{"compound": "TiSi", "space_group": "Pnma", "system": "O_i defect, p(H2O) = p(H2) = 1 bar, assuming no compound formation", "method": "r2SCAN+rVV10 on rescaled r2SCAN geometries", "remark": "not checked against measurements", "log₁₀ c_eq (dissolved O atoms per host atom, T = 100 °C)": -14.5, "log₁₀ c_eq (dissolved O atoms per host atom, T = 400 °C)": -8.9, "log₁₀ c_eq (dissolved O atoms per host atom, T = 800 °C)": -6.2}
{"compound": "Hf", "space_group": "P6_3/mmc", "system": "O–vacancy complex, equilibrium vacancies, 1 bar O2, compound formation excluded", "method": "r²SCAN", "remark": "not checked against measurements; a site further from the vacancy may bind it more; beyond the dilute limit, so only a formal value", "log₁₀ c_eq (dissolved O atoms per host atom, T = 100 °C)": 43.6, "log₁₀ c_eq (dissolved O atoms per host atom, T = 400 °C)": 22.5, "log₁₀ c_eq (dissolved O atoms per host atom, T = 800 °C)": 12.8}
{"compound": "NbAl3", "space_group": "I4/mmm", "system": "interstitial O, under 1 bar each of H2O and H2, if no compound forms", "method": "PBEsol on rescaled r2SCAN geometries", "remark": "not checked against measurements", "log₁₀ c_eq (dissolved O atoms per host atom, T = 100 °C)": -12.9, "log₁₀ c_eq (dissolved O atoms per host atom, T = 400 °C)": -8.0, "log₁₀ c_eq (dissolved O atoms per host atom, T = 800 °C)": -5.6}
{"compound": "Nb", "space_group": "Im-3m", "system": "O–vacancy complex, equilibrium vacancies, 1 bar H2O + 1 bar H2, compound formation excluded", "method": "r²SCAN", "remark": "not checked against measurements; beyond the dilute limit, so only a formal value", "log₁₀ c_eq (dissolved O atoms per host atom, T = 400 °C)": -1.7, "log₁₀ c_eq (dissolved O atoms per host atom, T = 800 °C)": -1.4}
{"compound": "Mo", "space_group": "Im-3m", "system": "O_i defect, at 1 bar O2, assuming no compound formation", "method": "r2SCAN+rVV10 on rescaled r2SCAN geometries", "remark": "the same calculation in r2SCAN missed its lab check on heats of solution; beyond the dilute limit, so only a formal value", "log₁₀ c_eq (dissolved O atoms per host atom, T = 100 °C)": 0.7, "log₁₀ c_eq (dissolved O atoms per host atom, T = 400 °C)": -1.0, "log₁₀ c_eq (dissolved O atoms per host atom, T = 800 °C)": -1.7}
{"compound": "TaN", "space_group": "P-6m2", "system": "interstitial O, under 1 bar each of H2O and H2, if no compound forms", "method": "RPBE on rescaled r2SCAN geometries", "remark": "not checked against measurements", "log₁₀ c_eq (dissolved O atoms per host atom, T = 100 °C)": -40.9, "log₁₀ c_eq (dissolved O atoms per host atom, T = 400 °C)": -23.9, "log₁₀ c_eq (dissolved O atoms per host atom, T = 800 °C)": -15.9}
{"compound": "Os", "space_group": "P6_3/mmc", "system": "O_i defect, p(H2O) = p(H2) = 1 bar, assuming no compound formation", "method": "r2SCAN+rVV10 on rescaled r2SCAN geometries", "remark": "the same calculation in r2SCAN missed its lab check on heats of solution", "log₁₀ c_eq (dissolved O atoms per host atom, T = 100 °C)": -67.4, "log₁₀ c_eq (dissolved O atoms per host atom, T = 400 °C)": -38.4, "log₁₀ c_eq (dissolved O atoms per host atom, T = 800 °C)": -24.8}
{"compound": "W", "space_group": "Im-3m", "system": "O trapped at a vacancy, vacancies in equilibrium, under 1 bar of O2, if no compound forms", "method": "r²SCAN", "remark": "not checked against measurements", "log₁₀ c_eq (dissolved O atoms per host atom, T = 100 °C)": -19.2, "log₁₀ c_eq (dissolved O atoms per host atom, T = 400 °C)": -12.3, "log₁₀ c_eq (dissolved O atoms per host atom, T = 800 °C)": -9.0}
{"compound": "RuAl", "space_group": "Pm-3m", "system": "interstitial O, under 1 bar of O2, if no compound forms", "method": "r²SCAN", "remark": "not checked against measurements; beyond the dilute limit, so only a formal value", "log₁₀ c_eq (dissolved O atoms per host atom, T = 100 °C)": 8.5, "log₁₀ c_eq (dissolved O atoms per host atom, T = 400 °C)": 2.7, "log₁₀ c_eq (dissolved O atoms per host atom, T = 800 °C)": 0.0}
{"compound": "AlTi2C", "space_group": "P6_3/mmc", "system": "O_i defect, p(H2O) = p(H2) = 1 bar, assuming no compound formation", "method": "r2SCAN+rVV10 on rescaled r2SCAN geometries", "remark": "not checked against measurements; beyond the dilute limit, so only a formal value", "log₁₀ c_eq (dissolved O atoms per host atom, T = 100 °C)": 22.6, "log₁₀ c_eq (dissolved O atoms per host atom, T = 400 °C)": 11.4, "log₁₀ c_eq (dissolved O atoms per host atom, T = 800 °C)": 6.3}
{"compound": "Ir", "space_group": "Fm-3m", "system": "O_i defect, at 1 bar O2, assuming no compound formation", "method": "r2SCAN+rVV10 on rescaled r2SCAN geometries", "remark": "the same calculation in r2SCAN missed its lab check on heats of solution", "log₁₀ c_eq (dissolved O atoms per host atom, T = 100 °C)": -35.0, "log₁₀ c_eq (dissolved O atoms per host atom, T = 400 °C)": -21.6, "log₁₀ c_eq (dissolved O atoms per host atom, T = 800 °C)": -15.3}
{"compound": "Pd2Si", "space_group": "P-62m", "system": "O_i defect, at 1 bar O2, assuming no compound formation", "method": "RPBE on rescaled r2SCAN geometries", "remark": "not checked against measurements", "log₁₀ c_eq (dissolved O atoms per host atom, T = 100 °C)": -2.4, "log₁₀ c_eq (dissolved O atoms per host atom, T = 400 °C)": -3.1, "log₁₀ c_eq (dissolved O atoms per host atom, T = 800 °C)": -3.3}
{"compound": "RuSi", "space_group": "Pm-3m", "system": "interstitial O, under 1 bar each of H2O and H2, if no compound forms", "method": "r2SCAN+rVV10 on rescaled r2SCAN geometries", "remark": "not checked against measurements", "log₁₀ c_eq (dissolved O atoms per host atom, T = 100 °C)": -54.6, "log₁₀ c_eq (dissolved O atoms per host atom, T = 400 °C)": -30.8, "log₁₀ c_eq (dissolved O atoms per host atom, T = 800 °C)": -19.6}
{"compound": "Mo3Si", "space_group": "Pm-3n", "system": "O_i defect, p(H2O) = p(H2) = 1 bar, assuming no compound formation", "method": "r2SCAN+rVV10 on rescaled r2SCAN geometries", "remark": "not checked against measurements", "log₁₀ c_eq (dissolved O atoms per host atom, T = 100 °C)": -40.1, "log₁₀ c_eq (dissolved O atoms per host atom, T = 400 °C)": -23.0, "log₁₀ c_eq (dissolved O atoms per host atom, T = 800 °C)": -14.9}
{"compound": "Ru2Al3", "space_group": "I4/mmm", "system": "interstitial O, under 1 bar of O2, if no compound forms", "method": "r2SCAN+rVV10 on rescaled r2SCAN geometries", "remark": "not checked against measurements; beyond the dilute limit, so only a formal value", "log₁₀ c_eq (dissolved O atoms per host atom, T = 100 °C)": 12.2, "log₁₀ c_eq (dissolved O atoms per host atom, T = 400 °C)": 4.7, "log₁₀ c_eq (dissolved O atoms per host atom, T = 800 °C)": 1.4}
{"compound": "Ta", "space_group": "Im-3m", "system": "O_i defect, at 1 bar O2, assuming no compound formation", "method": "r²SCAN", "remark": "this method missed its lab check on heats of solution; beyond the dilute limit, so only a formal value", "log₁₀ c_eq (dissolved O atoms per host atom, T = 100 °C)": 51.8, "log₁₀ c_eq (dissolved O atoms per host atom, T = 400 °C)": 26.9, "log₁₀ c_eq (dissolved O atoms per host atom, T = 800 °C)": 15.4}
{"compound": "Al", "space_group": "Fm-3m", "system": "O_i defect, p(H2O) = p(H2) = 1 bar, assuming no compound formation", "method": "PBEsol on rescaled r2SCAN geometries", "remark": "the same calculation in r2SCAN missed its lab check on heats of solution; beyond the dilute limit, so only a formal value", "log₁₀ c_eq (dissolved O atoms per host atom, T = 100 °C)": 11.7, "log₁₀ c_eq (dissolved O atoms per host atom, T = 400 °C)": 5.7, "log₁₀ c_eq (dissolved O atoms per host atom, T = 800 °C)": 3.0}
{"compound": "Rh", "space_group": "Fm-3m", "system": "O–vacancy complex, equilibrium vacancies, 1 bar O2, compound formation excluded", "method": "r²SCAN", "remark": "not checked against measurements", "log₁₀ c_eq (dissolved O atoms per host atom, T = 100 °C)": -21.7, "log₁₀ c_eq (dissolved O atoms per host atom, T = 400 °C)": -13.7, "log₁₀ c_eq (dissolved O atoms per host atom, T = 800 °C)": -9.9}
{"compound": "Ag", "space_group": "Fm-3m", "system": "O–vacancy complex, equilibrium vacancies, 1 bar H2O + 1 bar H2, compound formation excluded", "method": "RPBE on rescaled r2SCAN geometries", "remark": "not checked against measurements", "log₁₀ c_eq (dissolved O atoms per host atom, T = 100 °C)": -40.5, "log₁₀ c_eq (dissolved O atoms per host atom, T = 400 °C)": -22.6, "log₁₀ c_eq (dissolved O atoms per host atom, T = 800 °C)": -14.2}
{"compound": "Ta2N", "space_group": "P-31m", "system": "interstitial O, under 1 bar each of H2O and H2, if no compound forms", "method": "r2SCAN+rVV10 on rescaled r2SCAN geometries", "remark": "not checked against measurements", "log₁₀ c_eq (dissolved O atoms per host atom, T = 100 °C)": -7.7, "log₁₀ c_eq (dissolved O atoms per host atom, T = 400 °C)": -5.4, "log₁₀ c_eq (dissolved O atoms per host atom, T = 800 °C)": -4.2}
{"compound": "Pd", "space_group": "Fm-3m", "system": "interstitial O, under 1 bar of O2, if no compound forms", "method": "r²SCAN", "remark": "this method missed its lab check on heats of solution; run without spin, though r2SCAN would give the crystal moments", "log₁₀ c_eq (dissolved O atoms per host atom, T = 100 °C)": -12.0, "log₁₀ c_eq (dissolved O atoms per host atom, T = 400 °C)": -8.7, "log₁₀ c_eq (dissolved O atoms per host atom, T = 800 °C)": -7.1}
{"compound": "Cu", "space_group": "Fm-3m", "system": "interstitial O, under 1 bar each of H2O and H2, if no compound forms", "method": "r2SCAN+rVV10 on rescaled r2SCAN geometries", "remark": "the same calculation in r2SCAN missed its lab check on heats of solution", "log₁₀ c_eq (dissolved O atoms per host atom, T = 100 °C)": -33.8, "log₁₀ c_eq (dissolved O atoms per host atom, T = 400 °C)": -19.6, "log₁₀ c_eq (dissolved O atoms per host atom, T = 800 °C)": -12.9}
{"compound": "Ni3Si", "space_group": "Pm-3m", "system": "O_i defect, at 1 bar O2, assuming no compound formation", "method": "r2SCAN+rVV10 on rescaled r2SCAN geometries", "remark": "not checked against measurements", "log₁₀ c_eq (dissolved O atoms per host atom, T = 100 °C)": -17.9, "log₁₀ c_eq (dissolved O atoms per host atom, T = 400 °C)": -12.0, "log₁₀ c_eq (dissolved O atoms per host atom, T = 800 °C)": -9.3}
{"compound": "CoSi", "space_group": "P2_13", "system": "O_i defect, at 1 bar O2, assuming no compound formation", "method": "r2SCAN+rVV10 on rescaled r2SCAN geometries", "remark": "not checked against measurements", "log₁₀ c_eq (dissolved O atoms per host atom, T = 100 °C)": -21.0, "log₁₀ c_eq (dissolved O atoms per host atom, T = 400 °C)": -13.8, "log₁₀ c_eq (dissolved O atoms per host atom, T = 800 °C)": -10.4}
{"compound": "Ni", "space_group": "Fm-3m", "system": "O–vacancy complex, ferromagnetic, equilibrium vacancy concentration, p(O2) = 1 bar, assuming no compound formation", "method": "RPBE", "remark": "not checked against measurements", "log₁₀ c_eq (dissolved O atoms per host atom, T = 100 °C)": -17.3, "log₁₀ c_eq (dissolved O atoms per host atom, T = 400 °C)": -11.1, "log₁₀ c_eq (dissolved O atoms per host atom, T = 800 °C)": -8.1}
{"compound": "V", "space_group": "Im-3m", "system": "O–vacancy complex, equilibrium vacancies, 1 bar H2O + 1 bar H2, compound formation excluded", "method": "RPBE on rescaled r2SCAN geometries", "remark": "not checked against measurements; run without spin, though r2SCAN would give the crystal moments", "log₁₀ c_eq (dissolved O atoms per host atom, T = 100 °C)": -5.1, "log₁₀ c_eq (dissolved O atoms per host atom, T = 400 °C)": -3.5, "log₁₀ c_eq (dissolved O atoms per host atom, T = 800 °C)": -2.6}
{"compound": "Zr", "space_group": "P6_3/mmc", "system": "O_i defect, at 1 bar O2, assuming no compound formation", "method": "r2SCAN+rVV10 on rescaled r2SCAN geometries", "remark": "the same calculation in r2SCAN missed its lab check on heats of solution; beyond the dilute limit, so only a formal value", "log₁₀ c_eq (dissolved O atoms per host atom, T = 100 °C)": 78.5, "log₁₀ c_eq (dissolved O atoms per host atom, T = 400 °C)": 41.5, "log₁₀ c_eq (dissolved O atoms per host atom, T = 800 °C)": 24.4}
{"compound": "ScAl3", "space_group": "Pm-3m", "system": "O_i defect, p(H2O) = p(H2) = 1 bar, assuming no compound formation", "method": "r²SCAN", "remark": "not checked against measurements; beyond the dilute limit, so only a formal value", "log₁₀ c_eq (dissolved O atoms per host atom, T = 100 °C)": 8.4, "log₁₀ c_eq (dissolved O atoms per host atom, T = 400 °C)": 3.8, "log₁₀ c_eq (dissolved O atoms per host atom, T = 800 °C)": 1.8}
{"compound": "AlNi3", "space_group": "Pm-3m", "system": "O_i defect, at 1 bar O2, assuming no compound formation", "method": "PBEsol on rescaled r2SCAN geometries", "remark": "not checked against measurements; run without spin, though r2SCAN would give the crystal moments; beyond the dilute limit, so only a formal value", "log₁₀ c_eq (dissolved O atoms per host atom, T = 100 °C)": 0.3, "log₁₀ c_eq (dissolved O atoms per host atom, T = 400 °C)": -1.9}
{"compound": "HfN", "space_group": "Fm-3m", "system": "O_i defect, p(H2O) = p(H2) = 1 bar, assuming no compound formation", "method": "RPBE on rescaled r2SCAN geometries", "remark": "not checked against measurements", "log₁₀ c_eq (dissolved O atoms per host atom, T = 100 °C)": -29.7, "log₁₀ c_eq (dissolved O atoms per host atom, T = 400 °C)": -17.6, "log₁₀ c_eq (dissolved O atoms per host atom, T = 800 °C)": -11.9}
{"compound": "TiSi2", "space_group": "Cmcm", "system": "O_i defect, p(H2O) = p(H2) = 1 bar, assuming no compound formation", "method": "r2SCAN+rVV10 on rescaled r2SCAN geometries", "remark": "not checked against measurements", "log₁₀ c_eq (dissolved O atoms per host atom, T = 100 °C)": -23.4, "log₁₀ c_eq (dissolved O atoms per host atom, T = 400 °C)": -14.0, "log₁₀ c_eq (dissolved O atoms per host atom, T = 800 °C)": -9.5}